First-principles data

| Compound | Space group | Method | Result |
|---|---|---|---|
| Na2Cr2O7 | C2/m | r2SCAN | incompressibility 33 GPa |
| Rb3WO3F3 | R3 | r2SCAN+rVV10 | average volume per atom 18.5 Å³ per atom |
| Hg9Te7 | P3m1 | r2SCAN | ΔH_f -0.13 eV atom⁻¹ |
| Ca3Ni2Be2P4 | P-3m1 | r2SCAN | density ρ 3.37 g cm⁻³; E_coh 4.28 eV atom⁻¹; D(E_F) 0.31 per eV per atom |
| LiMg2Ni5B | I4mm | r2SCAN | ΔH_f -0.20 eV atom⁻¹ |
| RhSbTe | Pca21 | r2SCAN | total magnetic moment per atom 0.00 Bohr magnetons per atom |
| Na2B3O | Cmmm | HSE06 | theoretical energy gap 0.47 eV |
| LiMn2Ti3O8 | R3m | r2SCAN | average volume per atom 11.1 Å³ per atom |
| Mg4Ni2TiO8 | I4/mmm | HSE06 | total magnetic moment per atom 0.00 Bohr magnetons per atom |
| Pa2NiAsP | P63/mmc | r2SCAN | average volume per atom 19.5 Å³ per atom |
| BaCuO2Br | Cmcm | r2SCANh | average volume per atom 21.8 Å³ per atom |
| Fe7Ge | Fm-3m | r2SCAN | ΔH_f 0.03 eV atom⁻¹ |